Simulation summary

We ran DFT-LDA on ordered Sr₂Ir₂Al₀.₅Ga₀.₅Si (I4mm) and found that its density of electronic states g(E) within roughly 0.4 eV on either side of the Fermi level is 0.479 states/eV per atom and its E_mix (ref. Sr₂Ir₂GaSi and Sr₂Ir₂AlSi, both P4mm) is -0.479 meV per atom.